Computed values

Crystal; Symmetry; Case; Functional; Result
Sc3Ga2N5; I-4m2; -1.2% biaxial strain in the (001) plane; DFT (r2SCAN); computed smallest direct gap 2.350 eV
InAl5P2As4; P3m1, trigonal; -; PBEsol+SOC; electron effective mass 0.34 m_e
TiAgCu2; Pmm2, orthorhombic; -; DFT-PBEsol; formation energy 0.09 eV/atom
rhombohedral As; -; +4.5% strain along [11-20], no Poisson relaxation; rVV10; "density of states within about 0.2 eV of the Fermi level 0.116 states/eV per atom; energy relative to the unstrained cell 15.75 meV/atom; uniaxial stress, positive in tension 4.547 GPa"